{"compound": "Zn_4/TiN(111)-Ti (clean surface, Ti-terminated)", "system": "most stable 3D or vertical isomer", "method": "PBEsol", "remark": "the program warned about an electronic state; the slab's magnetism may be an artefact", "shortest Zn-Zn bond length in the cluster [Å]": 2.49, "nearest-neighbor distance to a surface Ti atom [Å]": 2.67, "Q_Bader of the cluster [e]": -1.50, "sum of the Hirshfeld spin moments of the cluster atoms [Bohr magnetons]": 0.0, "adhesion energy of the cluster to the support, without cluster relaxation energy (positive = attractive) [eV]": 5.80}